Calculated properties

[r²SCAN] amorphous GaZnO_x (Ga/Zn = 2/1), O atom (bonded to 3 Ga; 2.79 Å from the defect) at interstitial H (charge -1; as H on metal; nearest metals Ga at 1.6 Å, Ga at 2.5 Å, Ga at 2.9 Å, Ga at 3.0 Å and Ga at 3.2 Å) (remark: such values missed their lab check; a learned potential made the glass; usually not the lowest form at this charge): ¹⁷O NMR quadrupolar coupling parameter C_Q = 5.87 MHz, quadrupolar asymmetry parameter ηQ = 0.11
[r²SCAN] Y-Nb co-doped Pbcn HfO₂ (6.25 cat.% Y, 6.25 cat.% Nb), in-plane cell vectors of the polar phase's (001) plane scaled by -2% biaxial strain, own orientation of lowest energy, one special quasi-random Hf₂₈Y₂Nb₂O₆₄ cell (remark: not checked against measurements): total energy difference with respect to the Pca2_1 ferroelectric film = -15.5 meV per formula unit
[HSE06 on r²SCAN geometries] amorphous In-Ga oxide (In:Ga = 2:1), O atom (bonded to 2 In and 1 Ga; 3.28 Å from the defect) at an O vacancy (charge 0; the missing O was bonded to 4 In; nearest metals In at 1.6 Å, In at 2.2 Å, In at 2.2 Å, In at 2.6 Å and In at 3.6 Å) (remark: such values missed their lab check; a learned potential made the glass; the sign means little, as η is near 1): ¹⁷O NMR quadrupolar coupling parameter C_Q = -4.12 MHz
[r²SCAN] non-crystalline Ga₂O₃, Ga atom (bonded to 5 O; 3.73 Å from the defect) at interstitial H (charge +1; as a hydroxyl; nearest metals Ga at 2.4 Å, Ga at 2.5 Å, Ga at 2.7 Å, Ga at 3.0 Å and Ga at 3.5 Å) (remark: such values missed their lab check; a learned potential made the glass; includes a lasting rearrangement of the glass): gallium-71 quadrupolar coupling C_Q = -25.7 MHz, quadrupolar asymmetry parameter ηQ = 0.51
[r²SCAN] amorphous InGaZnO4 (cooled at 3 K/ps), In atom (bonded to 6 O; to 5 O without the defect; 2.85 Å from the defect) at interstitial H (charge -1; as a hydroxyl; nearest metals Ga at 2.4 Å, Zn at 2.4 Å, In at 2.5 Å, In at 2.8 Å and Ga at 3.3 Å) (remark: such values missed their lab check, which had only other elements; a learned potential made the glass; it may ionize in a larger cell; metals trap two of the electrons, and in HSE06 such forms are almost never as stable as charge +1; includes a lasting rearrangement of the glass): ¹¹⁵In C_Q = -190 MHz, quadrupolar asymmetry parameter ηQ = 0.77
[TASK] V_O complex with 2 N replacing 2 neighboring O, near the a-Al₂O₃/a-InGaZnO₄ interface, within non-crystalline Al₂O₃, 0.6 Å from interface no. 1 (remark: one site in one model; shallow levels aren't counted; involves a charge at which two N have bonded as N2 or its anion; includes a wider rearrangement of the stack): equilibrium charge state for EF = E_VBM of a-InGaZnO₄ = 6 e
[binary-encounter-Bethe (BEB) theory on Hartree-Fock orbitals with an ωB97M-V threshold] gaseous SiF4(NHMe2), name: (dimethylamine)tetrafluorosilicon (remark: this method missed its lab check): peak value of the total electron ionisation cross-section Q_ion = 12.7 Å²
[PW6B95-D3(BJ)//ωB97X-D3(BJ)] gas-phase insertion TaH3Cp2 + SiHCl → TaH2(SiH2Cl)Cp2 (remark: the same calculation in ωB97M-V missed its lab check on transition metals' reaction enthalpies): heat of reaction ΔH at 298 K = -268.6 kJ/mol
[r²SCAN+rVV10] BaTiO₃-based perovskite alloy with 1 Zn on the Ti sublattice and 2 La on the Ba sublattice per 8 formula units, lowest-energy arrangement identified, zero stress, space group Cm (No. 8) (remark: not checked against measurements): effective number of neighbours coordinating lanthanum = 10.8, maximum atomic displacement of La relative to its ideal position = 0.24 Å, average length of the bonds to titanium = 1.950 Å, smallest nearest-neighbor distance around Ti = 1.853 Å, effective number of neighbours coordinating titanium = 5.5, maximum atomic displacement of Ti relative to its ideal position = 0.19 Å
[r²SCAN+rVV10] glassy GeO₂, one NH3 molecule, most stable site in a single supercell, center 2.54 Å from the nearest unperturbed host atom, shortest guest–host distance d(H–O) = 1.79 Å, static (remark: a learned potential made the glass): total Bader charge of the molecule = 0.19 e, longest intramolecular bond length = 1.030 Å, maximum atomic displacement of the glass = 0.50 Å, glass deformation energy E_def = 0.92 eV
[rev-vdW-DF2] HCl adsorbed on a silicon-terminated NbSi₂(101̄2) slab precovered with 9.1 chlorine atoms per nm², supercell area of 1.53 nm² (remark: the surface itself rearranges; the layer rearranges into a lower form than its reference; the search may have missed a lower arrangement of the layer; may include a further rebuilding of the surface): Bader charge on the adsorbate (net) = -0.01 e, adsorption-induced work function change = 0.26 eV, highest adsorbate normal-mode frequency (harmonic approximation) = 2755 cm^-1
[r²SCAN] O vacancy filled by one H in amorphous Ga-Sn-Zn oxide, Ga:Sn:Zn atomic ratio 1:2:4, n-type limit (EF at the CBM), references ½O₂ and ½H₂ (remark: a learned potential made the glass; not checked against measurements; some of its traps are shallow in r2SCAN, and may ionise in a larger cell; at some sites another trap is over 1 eV lower): σ(E_f) over sites, q = -1 = 0.41 eV